According to r2SCAN, Y₆Ni₂Ga in No. 71 has an average volume per atom of 25 Å³ per atom.